| compound | space group | functional | average nearest-neighbor distance at the 14-coordinate Zr site [Å] |
|---|---|---|---|
| ZrV6Mn2 | #12 | r²SCAN | 2.834 |
| ZrNb4 | #12 | r²SCAN | 3.119 |